Computed values

MnFeGe (Pmmn, orthorhombic), osmium-on-iron substitution (OsFe), 1 in 8
functional: r²SCAN
cell length a: 3.241 Å
lattice parameter b: 3.889 Å
c-axis length: 6.564 Å
average bond length at the dopant site (10 nearest neighbors): 2.608 Å
relative change in mean atomic volume: 3.095 %

ScOsGe (P-62m), As substituting for Ge (next to 6 Os and 3 Sc), 1 in 9
functional: r²SCAN
cell length a: 6.920 Å
c-axis length: 3.500 Å
average bond length at the dopant site (9 nearest neighbors): 2.571 Å
relative change in mean atomic volume: 0.416 %